DFT results

MnGa2Al6 in P-62c
functional: DFT (LDA)
remark: doubtful: it includes the strain energy of another functional's geometry
relative energy taking the P-62m atomic ordering with 0% unlike-species pairs as zero: 59.86 meV per atom